Computed values

DFT-r2SCAN gives ordered Ba₀.₅Ca₀.₅O [P6₃/mmc, #194] a harmonic average of the effective mass of holes over crystal directions of 0.886 m0.